Simulation summary

trigonal K2Fe2O(BO3)2 (space group P321, #150) | r²SCAN+U | formation energy per atom: -2.20 eV per atom
SrIrIn3Ga (space group Pmma) | DFT (r2SCAN) | formation energy per atom: -0.54 eV per atom